DFT results

When ⅔ CH3 + ⅓ H on Ge(111) at −0.5% strain is calculated with PBEsol, the E_graft is 0.304 eV per site.

We ran PBEsol on a silicon (111) surface strained by +1% with iodine on two thirds of its sites and OH on the rest and found that its E_graft is -0.603 eV per site.

We ran PBEsol on C-face 3C-SiC(111) terminated with 2/3 ML NC and 1/3 ML P under +2.5% strain and found that its E_graft is 0.515 eV per site.

When ⅔ CN + ⅓ H on the C face of 3C-SiC(111) at −0.5% strain is calculated with VASP (PBE), the E_graft is 0.433 eV per site.

We ran our DFT code (LDA) on (111)-oriented silicon with a mixed monolayer (⅓ F, ⅔ CH3) under an applied strain of −3% and found that its E_graft is -0.164 eV per site.

We ran PBEsol on +2.6%-strained C-face 3C-SiC(111) terminated with H, NC and SiH3 in a 1:1:1 ratio and found that its E_graft is 0.353 eV per site.

When ⅔ H + ⅓ I on Si(111) at −1.9% strain is calculated with VASP (PBE), the E_graft is -0.248 eV per site, the ionization energy is 4.80 eV and the χ is 4.43 eV.

When ⅓ Br + ⅓ Cl + ⅓ NC on Si(111) at +1% strain is calculated with PBEsol, the E_graft is -0.544 eV per site.

When the +0.8% strained C-terminated 3C-SiC(111) surface functionalized with ⅔ CN and ⅓ CH3 is calculated with PBEsol, the E_graft is 0.783 eV per site.

We ran PBEsol on a silicon (111) surface strained by −1.5% with hydrogen on two thirds of its sites and SH on the rest and found that its E_graft is -0.143 eV per site.

When −0.5%-strained 3C-SiC(111) with 66.7% H and 33.3% Cl coverage on its C face is calculated with PBEsol, the E_graft is 0.287 eV per site.

We ran VASP (PBE) on F/diamond(111) and found that its E_graft is 1.33 eV per site.

When germanium (111) functionalized with a 2:1 mixed monolayer of hydrogen and SH is calculated with PBEsol, the E_graft is -0.118 eV per site.

We ran our DFT code (LDA) on (111)-oriented diamond with surface coverages of ⅓ OH and ⅔ H under an applied strain of +1.2% and found that its E_graft is 0.259 eV per site and its ionization energy is 4.18 eV.

When ⅔ CF3 + ⅓ As on Ge(111) at −1.5% strain is calculated with PBEsol, the E_graft is 0.462 eV per site.

When the CN/CF3-functionalized Si(111) surface (coverages of ⅔ and ⅓, respectively) at a strain of −1.03% is calculated with VASP (PBE), the E_graft is 0.422 eV per site, the ionization energy is 8.16 eV and the χ is 7.68 eV.

We ran our DFT code (LDA) on Si-face 3C-SiC(111) with mixed F/H/NH2 termination (1/3 ML each) under −3% strain and found that its E_graft is -0.599 eV per site, its ionization energy is 5.24 eV and its χ is 4.16 eV.

We ran VASP (PBE) on Ge(111) terminated with 2/3 Cl and 1/3 H under +0.5% strain and found that its E_graft is -0.334 eV per site.

When the silicon face of cubic (3C) SiC(111) with fluorine on two thirds of the sites and OH on the rest is calculated with VASP (PBE), the E_graft is -1.04 eV per site and the ionization energy is 7.03 eV.

We ran PBEsol on functionalized diamond (111) (θ_F = θ_NH2 = θ_OLi = 1/3) and found that its E_graft is 0.952 eV per site.

We ran PBEsol on Si-terminated 3C-SiC(111) with 1/3 ML each of Br, CN and I under +3% strain and found that its E_graft is 0.126 eV per site.

We ran PBEsol on diamond (111) terminated with ⅓ ML each of F, H and OLi under +3% strain and found that its E_graft is 0.446 eV per site.

We ran VASP (PBE) on 1:1:1 H/N/OH-terminated 3C-SiC(111) (C face) and found that its E_graft is 0.0587 eV per site, its ionization energy is 5.28 eV and its χ is 3.93 eV.

We ran PBEsol on the bromine-functionalized (111) Si face of cubic (3C) SiC at a strain of −2.05% and found that its E_graft is 0.383 eV per site.